Calculated properties

When H_{i}-S_{O} in m-hafnium(IV) oxide (charge 0, spin 1/2, on the O site with 3 Hf at a mean 2.08 Å, about C1 symmetry, nucleus: O with 3 Hf at 2.05 to 2.11 Å and 1 H at 2.31 Å, 2.31 Å from the atom with the most spin) is calculated with HSE06 (remark: this charge is never the stable one), the net p spin on the atom (in its PAW sphere) is 0.012 electrons. We ran HSE06 on Li_{i}-Zn_{Ga} in beta-gallium sesquioxide (space group C2/m, No. 12) (charge +1, spin 1/2, on the Ga site with 4 O at a mean 1.84 Å, about C1 symmetry, nucleus: O with 3 Ga at 1.88 to 2.03 Å, 2.31 Å from the atom with the most spin) and found that its net p spin on the atom (in its PAW sphere) is 0.282 electrons. We ran HSE06 on Si_{Zr}-C_{O} in m-zirconium(IV) oxide (charge -1, spin 1/2, on the O site with 4 Zr at a mean 2.21 Å, about C1 symmetry, nucleus: O with 3 Zr at 2.07 to 2.13 Å, 2.58 Å from the atom with the most spin) (remark: this charge is never the stable one) and found that its net p spin on the atom (in its PAW sphere) is 0.056 electrons. When Si on Al's site next to Zr on Al's site in wurtzite AlN (space group P63mc) (charge +1, spin 1/2, about C1 symmetry, nucleus: N with 1 Si at 1.73 Å, 2 Al at 1.91 to 1.92 Å and 1 Zr at 2.16 Å, 2.16 Å from the atom with the most spin) is calculated with HSE06, the net p spin on the atom (in its PAW sphere) is 0.005 electrons. We ran HSE06 on H_{i}-Si_{Hf} in zircon-type hafnium(IV) silicate (charge 0, spin 1/2, about C1 symmetry, nucleus: O with 2 Si at 1.66 to 1.70 Å and 1 Hf at 2.35 Å, 1.7 Å from the atom with the most spin) (remark: this charge is never the stable one) and found that its net p spin on the atom (in its PAW sphere) is 0.034 electrons. When the K_{Ga} defect in gallium mononitride (GaN) (charge 0, spin 1, about Cs symmetry, nucleus: N with 4 Ga at 1.93 to 1.96 Å, 2.83 Å from the atom with the most spin, mean of 2 alike) is calculated with HSE06, the net p spin on the atom (in its PAW sphere) is 0.034 electrons. When Zr_{Si}-P_{Si} in low quartz (silicon(IV) oxide) (charge 0, spin 1/2, about C1 symmetry, nucleus: O with 1 P at 1.60 Å and 1 Si at 1.63 Å, 1.6 Å from the atom with the most spin) is calculated with HSE06 (remark: this charge is never the stable one), the net p spin on the atom (in its PAW sphere) is 0.022 electrons. When the Pb_{Al} defect in alpha-aluminum(III) oxide (charge 0, spin 1/2, about C3 symmetry, nucleus: O with 3 Al at 1.84 to 1.96 Å and 1 Pb at 2.33 Å, 2.33 Å from the atom with the most spin, mean of 3 alike) is calculated with HSE06, the net p spin on the atom (in its PAW sphere) is 0.036 electrons. When Va_{Mg}-Sc_{Mg} in magnesium monoxide (MgO) (charge +1, spin 1, about C2v symmetry, nucleus: O with 5 Mg at 2.04 to 2.08 Å, 3.04 Å from the atom with the most spin, mean of 2 alike) is calculated with HSE06 (remark: HSE06, which gave the structure, may spread the hole too far), the net p spin on the atom (in its PAW sphere) is 0.098 electrons. When Ag on Sn's site in rutile SnO2 (space group P42/mnm) (charge -1, spin 1, about D2h symmetry, nucleus: O with 2 Sn at 2.02 Å and 1 Ag at 2.12 Å, 2.12 Å from the atom with the most spin, mean of 2 alike) is calculated with HSE06, the net p spin on the atom (in its PAW sphere) is 0.128 electrons. We ran HSE06 on C_{N}-C_{B} in h-boron nitride (at the measured lattice, charge +1, spin 1/2, about C2v symmetry, nucleus: N with 1 C at 1.36 Å and 2 B at 1.48 to 1.51 Å, 2.41 Å from the atom with the most spin, mean of 2 alike) and found that its net p spin on the atom (in its PAW sphere) is 0.051 electrons.